Computed values

When BaHf2O5 in Cmmm (temperature: 300) is calculated with PET-OMAD, the largest eigenvalue of the κl tensor at 300 K (MLIP + BTE) is 10.55 W/mK, the lattice thermal conductivity along the least conductive direction at 300 K (BTE, machine-learned potential) is 4.30 W/mK, the anisotropy factor κ_lat(max)/κ_lat(min) at T = 300 K from the BTE with MLIP force constants is 2.45, the mean phonon thermal conductivity κph at 300 K for isotopically pure material (Boltzmann transport, machine-learned force field) is 7.59 W/mK, the average phonon broadening relative to mode frequency at 300 K from the BTE with a machine-learning force field is 2.3 % and the phonon mean free path at 50% cumulative lattice thermal conductivity at 300 K (BTE, machine-learning potential) is 15.1 nm.
We ran r²SCAN on NaZnP in P213 and found that its electronic dielectric constant is 7.87.
We ran r²SCAN+rVV10, from the Fermi surface on tetragonal BaNi2P4 and found that its average plasma frequency is 3.64 eV.
When Ba2CrSe2Br2 in I4/mmm is calculated with r²SCAN+rVV10, the total magnetic moment per atom is 0.00 μB per atom.
We ran phonons alone in r²SCAN, at 300 K on Sc2TcAu in P4/mmm and found that its electron mean free path λ at 300 K (r2SCAN) is 13.6 nm.
When ordered La3In0.5Ga0.5 in P-6m2 is calculated with r²SCAN+rVV10, the total magnetic moment per atom is 0.00 μB per atom.
We ran r²SCAN on LiAuSb in F-43m and found that its smallest principal value of ħω_p is 6.34 eV, its integrated solar absorptance A_sol of an optically flat surface is 35 %, its −ε′/ε″ (633 nm) is 2.00, its reflectance at 633 nm is 74 %, its light transmittance τv of a layer of thickness 10 nm under daylight illumination is 74 % and its difference in %R between polarizations (λ = 633 nm) is 0 points.
When LiCd2SbTe in R3m is calculated with HSE, the calculated VBM–CBM gap is 0.45 eV.
We ran a learned potential, at 300 K with vibrations, on a structure that the potential relaxed and DFT didn't on La4Pt3 in I-43d and found that its V(300 K) from an ML potential including phonons is 26.94 Å³ per atom.
When BaIn2Po4 in I-4 is calculated with HSE, the calculated VBM–CBM gap is 0.83 eV.
When WS3 in P21/m is calculated with r²SCAN+rVV10, the E_f is -0.41 eV/atom.
We ran r²SCAN+D4 on HgVO3 in P-1 and found that its minimum optical phonon frequency at q = 0 is 44 cm^-1, its ω_max(Γ) with LO–TO splitting is 1023 cm^-1 and its minimum principal static dielectric constant εs,min is 11.23.